Formula; Case; Functional; Remark; Result
H-terminated Si(111) (initially one H per surface Si) with 5.2 H atoms per nm² replaced by Cl; recoil ejection of Cl from the surface, topmost Cl, bonded to 1 surface Si atom, initial velocity along the outward normal, 1.15 nm² supercell, T = 0 K; HSE06 on r2SCAN geometries; the same calculation in r2SCAN missed its lab check on differences between elements' cohesive energies; energy required to fully detach neutral Cl without re-optimisation of any atomic positions 4.07 eV
zincblende silicon carbide; boron hopping between interstitial positions, path: the lowest for long-range travel, charge +3; r²SCAN; not checked against measurements; "lowest eigenvalue of the saddle-point elastic dipole tensor relative to the orientation-averaged ground state (positive for lattice expansion) -4.5 eV; middle eigenvalue of ΔP = P_saddle − ⟨P_ground state⟩, with ⟨ ⟩ the average over orientations (positive for lattice expansion) 3.8 eV; largest eigenvalue of ΔPij = Pij(saddle) − ⟨Pij(ground state)⟩ averaged over orientations (positive for lattice expansion) 19.2 eV"
amorphous In-Ga-Zn oxide (In:Ga:Zn = 2:3:1); "O atom (bonded to 1 In and 3 Ga; 2.63 Å from the defect) at interstitial H (charge -1; as a hydroxyl; nearest metals Ga at 2.5 Å, In at 2.5 Å, Ga at 2.6 Å, Ga at 3.0 Å and Ga at 3.0 Å)"; r²SCAN; "not checked against measurements; a learned potential made the glass; it may ionize in a larger cell; metals trap two of the electrons, and in HSE06 such forms are almost never as stable as charge +1; without the cell's charged background, about 0.2 eV higher per unit of positive charge; with the core hole its sign may differ"; "ΔEB(O 1s, initial state) with respect to the pristine-film O average 0.64 eV; initial-state contribution to the O 1s binding energy shift, referenced to the same atom with no defect present 0.01 eV"
a-InGaZnO4 obtained at a quenching rate of 3 K ps⁻¹; "O atom (bonded to 1 In, 1 Ga and 1 Zn; 3.83 Å from the defect) at interstitial H (charge -1; as a hydroxyl; nearest metals Ga at 2.3 Å, Zn at 2.5 Å, Zn at 2.6 Å, In at 3.0 Å and Zn at 3.1 Å)"; r²SCAN; "such values missed their lab check; a learned potential made the glass; it may ionize in a larger cell; metals trap two of the electrons, and in HSE06 such forms are almost never as stable as charge +1"; "C_Q (e²qQ/h) of ¹⁷O 5.83 MHz; electric field gradient asymmetry parameter 0.36"
reconstructed, F-bearing fluorinated wurtzite ZnO(10-10) after substitution of F for O (2.2 O sites per nm², 2 F per site); reaction O(surface) + 2 HF(g) → 2 F(surface) + H2O(g), in-plane supercell area: 1.34 nm2; HSE06//r2SCAN+rVV10; "not checked against measurements; a rebuilt layer, which a real surface needn't reach"; "mean ΔE_rxn from zero up to this coverage -1.26 eV; average reaction energy from 1.5 per nm² to this coverage -1.03 eV"
Cl on O's site in amorphous In-Zn oxide (In:Zn = 1:1); at an O site originally bonded to In at 2.08 Å, In at 2.12 Å, In at 2.15 Å; HSE; "a learned potential made the glass; not checked against measurements; one site in one model; may include the glass's own relaxation; includes a lasting rearrangement of the glass"; transition level ε(−1/+1) measured down from the CBM -0.57 eV
Cl_O in amorphous In-Ga-Zn-O (In:Ga:Zn = 2:1:1); at an O site with original In–O bond lengths of 2.10, 2.17, 2.19 and 2.38 Å; r²SCAN; "a learned potential made the glass; not checked against measurements; one site in one model; in a larger cell the conduction band may take its electrons"; transition level ε(−1/+1) measured down from the CBM -0.39 eV
gaseous SiFClBrI⁺; doublet, cation of: bromochlorofluoroiodosilane; ωB97X-D3(BJ); -; "Br-Si-I bond angle 86 deg; Cl-Si-F bond angle 114 deg; Cl-Si-I bond angle 114 deg; F-Si-I bond angle 109 deg"
(0001) surface of ruthenium with every fcc hollow occupied by one hydrogen atom; "F atom (in HF, which has no bond to the surface; bonded to H) of reacted XeF2 (split into Xe (with no bond to the surface), F (on Ru) and HF (with H from the slab, with no bond to the surface)), areal coverage of 0.99 per square nanometer"; r2SCAN ΔSCF on r2SCAN+rVV10 geometries; "not checked against measurements; other products may be lower"; "F 1s binding energy plus the adsorbate-free surface's work function minus the 1s binding energy of F bonded to Xe in gaseous XeF2 -0.59 eV; initial-state contribution to the F 1s core-level shift relative to F bonded to Xe in gas-phase XeF2, with the work function of the adsorbate-free surface added -0.44 eV; F 1s final-state shift (screening part only) vs. Xe-bonded F in XeF2(g), after adding the adsorbate-free surface work function -0.15 eV"
the reaction CH2NH2* → CHNH2* + H* on Si-terminated tetragonal MoSi2(112); -; rev-vdW-DF2; -; "length of the breaking C-H bond in the transition state 1.61 angstrom; absolute value of the transition-state imaginary frequency, frozen slab 839 cm⁻¹; net Bader charge of the adsorbate at the transition state -1.17 e; ZPE correction to Ea,fwd -0.16 eV"
ilmenite-type silver bismuthate; geometry optimized at the r²SCAN level; LAK + Boltzmann transport with a constant relaxation time; "the same calculation in r2SCAN missed its lab check on Hall coefficients for a constant mean free path; its Fermi surface is small, so slight doping could change this greatly"; "normal Hall coefficient at 295 K (low field along a, negative for n-type conduction) -288 ×10⁻¹⁰ m³/C; initial slope dρ_H/dB of the ordinary Hall resistivity at 295 K for B ∥ c (negative if electron-like) -329 ×10⁻¹⁰ m³/C; ordinary Hall effect (OHE) coefficient averaged over orientations at 295 K (weak field, negative for electrons) -302 ×10⁻¹⁰ m³/C"
bare W(110) slab; "bis(cyclopentadienyl)dihydridomolybdenum adsorbed on a full inhibitor layer of acetic acid (bound by AcOH → C2H3O2* + ½ H2; 7.4 per nm²), less one molecule per cell,, 1.48 nm² surface unit cell, gas-phase pressure of 10 Pa"; transition-state theory on optB88-vdW//r2SCAN+rVV10; "not checked against measurements; with estimated vibrations"; log10 θeq of the intact molecule at 250 °C, neglecting reactions -8.6
amorphous phase of In-Ga-Zn-O with 2:2:1 cation stoichiometry; "O atom (bonded to 1 In, 1 Ga and 1 Zn; 2.84 Å from the defect) at interstitial H (charge +1; as a hydroxyl; nearest metals Ga at 2.5 Å, In at 2.7 Å, Ga at 2.8 Å, Zn at 2.8 Å and In at 2.9 Å)"; r²SCAN; "such values missed their lab check; a learned potential made the glass"; "C_Q (e²qQ/h) of ¹⁷O 6.05 MHz; electric field gradient asymmetry parameter 0.29"
amorphous HfO2 film surface with an areal OH density of 6.7/nm²; "bis(ethylcyclopentadienyl)ruthenium adsorbed on a full inhibitor layer of trimethoxy(propyl)silane (bound by Si(nPr)(OMe)3 + H* → SiC5H13O2* + CH4O; 2.5 per nm²), less one molecule per cell,, 1.19 nm² periodic slab model"; r2SCAN+rVV10; one patch of a glass that a learned potential made; "nearest-neighbour distance from the molecule's H to surface O 2.38 angstrom; precursor Ru height relative to the top of the undisturbed layer (highest heavy atom) 0.0 angstrom; net Bader charge of the adsorbed molecule 0.01 e"
bare Mo(110) slab; "reaction AlMe3 → C3H8Al* + H* (by C-H scission; AlMe3 = trimethylaluminium), 1.12 nm² periodic slab model"; rev-vdW-DF2//r2SCAN+rVV10; not checked against measurements; E(adsorbed products) − E(separated reactants), with the surface annealed -2.76 eV
HF/SiO2(0001) (α-quartz, 7.0 molecules nm⁻² adsorbed on the clean siloxane-bridged surface); in-plane supercell area: 1.44 nm2; r2SCAN+rVV10; "a rebuilt layer, which a real surface needn't reach; from a provisional projection"; "initial mean ICOHP of the O–Si back bonds that survive modification, for surface O that ends up lifted and bonded to 1 added H -9.01 eV; mean ICOHP of unbroken O–Si backbonds after surface modification (lifted surface O bound to 1 added H) -9.26 eV"